Calculated properties

formula  space group  method  E_form [eV per atom]
trigonal ordered Cs₀.₅K₂.₅P  #156  PET-OMat-S (machine-learned potential)  -0.2